Within ωB97M-V//ωB97X-D3(BJ), the gas-phase dissociation Mo(C6H6)(CO)3⁻ → Mo(CO)3⁻ + C6H6 (remark: not checked against measurements) is found to have an E_diss at 0 K of 1.81 eV.